Compound; Case; Method; Remark; log10 of the first-order pre-exponential factor for reaction of the adsorbed species in s⁻¹ at 250 °C; log10 of the surface reaction rate constant relative to the adsorbed state, k in s⁻¹, T = 250 °C
methylated amorphous SiO2 with 2.8 × 10¹⁴ Si-CH3/cm² and 1.4 × 10¹⁴ OH/cm² (SiOCH model); reaction O-H* + Ru(acac)2(CO)2 → O-Ru(acac)(CO)2* + Hacac (Ru(acac)2(CO)2 = bis(acetylacetonato)dicarbonylruthenium), at a gas pressure of 10 Pa, in a 1.45 nm² simulation cell; transition-state theory on r2SCAN+rVV10; "this method missed its lab check on sticking probabilities; one patch of a glass that a learned potential made; the slab may have a lower form"; 12.5; 0.5